Computed values

Compound & Case & Functional & Remark & ¹⁷O quadrupolar coupling constant C_Q [MHz] \\
\hline
InGaZnO₄ quenched into the amorphous state at 3 K ps⁻¹ & O atom (bonded to 1 In and 3 Zn; 3.99 Å from the defect) at interstitial H (charge +1; as a hydroxyl; nearest metals Zn at 2.3 Å, Ga at 2.4 Å, Zn at 2.4 Å, In at 2.6 Å and Zn at 2.7 Å) & HSE06 on r2SCAN geometries & such values missed their lab check; a learned potential made the glass; the sign means little, as η is near 1 & 2.57 \\